Calculated properties

| crystal | space group | system | functional | result |
|---|---|---|---|---|
| Rh2CrCa | P4/mmm | at 12 GPa | PBEsol+SOC | average DOS within approximately ±0.2 eV of the Fermi level 0.801 states/eV per atom; largest on-site spin moment 1.679 μ_B; magnitude of the largest atomic orbital magnetic moment 0.025 μ_B |
| RuWSc | Imma | - | r²SCAN | average DOS within approximately ±0.2 eV of the Fermi level 0.721 states/eV per atom |
| NbZrC2 | P-6m2 | at 5 GPa | TPSS | average DOS within approximately ±0.2 eV of the Fermi level 0.507 states/eV per atom; Fermi velocity averaged over the Fermi surface 4.435 10⁵ m/s |
| Mo2Nb4C3 | P3m1 | - | GGA-PBEsol | average DOS within approximately ±0.2 eV of the Fermi level 0.432 states/eV per atom |